Computed values

1. PbSnSeTe (P4/mmm), -2% biaxial strain in the (001) plane: PBEsol energy relative to the unstrained cell 11.75 meV/atom, mean in-plane stress, positive in tension -3.184 GPa
2. monoclinic YScGa4N6 (Cm), -2.4% biaxial strain parallel to (001): MACE-MPA-0 (machine-learned potential) energy relative to the unstrained cell 12.72 meV/atom, mean in-plane stress, positive in tension -6.937 GPa
3. monoclinic W2Mo2S3Se5 (Cm), ε_biax = +2% in the (100) plane, all other strains zero: PET-OMat-S+D3(BJ) (machine-learned potential) energy relative to the unstrained cell 11.03 meV/atom, mean in-plane stress, positive in tension 4.475 GPa
4. cubic lanthanum hexaboride (Pm-3m), sheared by +1.5% between the [110] and [001] axes: PET-OMat-S (machine-learned potential) energy relative to the unstrained cell 0.534 meV/atom, shear stress 1.161 GPa
5. monoclinic AgAlB4C4 (P2/m), uniaxially strained by +1% along [001]: PBE energy relative to the unstrained cell 0.137 meV/atom, uniaxial stress, positive in tension 0.937 GPa
6. tetragonal niobium monoarsenide (I4_1md), uniaxially strained by -1.5% along [100]: PET-OMat-S+D3(BJ) (machine-learned potential) energy relative to the unstrained cell 1.906 meV/atom, uniaxial stress, positive in tension -2.441 GPa
7. monoclinic GeSi2O6 (C2), ε_biax = +3.6% in the (010) plane, all other strains zero: LDA energy relative to the unstrained cell 12.60 meV/atom, mean in-plane stress, positive in tension 4.359 GPa
8. trigonal Sn2GeSe3 (P-3m1), sheared by +3% between the [11-20] and [0001] axes: PBE energy relative to the unstrained cell 3.454 meV/atom, shear stress 1.416 GPa